{"compound": "hexagonal La2O3", "space_group": "P-3m1, No. 164", "system": "antimony replacing lanthanum, charge +1, spin 1/2, about C3v symmetry, nucleus: Sb with 4 O at 1.99 Å, part of the defect and with the most spin", "method": "DFT-HSE06", "remark": "this charge is never the stable one", "CQ(¹²¹Sb) [MHz]": 124, "electric field gradient asymmetry parameter": 0.00, "integrated spin magnetization in the atom's Voronoi volume [electrons]": 0.374, "s-orbital spin population in the atom's PAW sphere [electrons]": 0.173, "integrated p spin density inside the atomic PAW sphere [electrons]": 0.084, "d-orbital spin population in the atom's PAW sphere [electrons]": 0.018}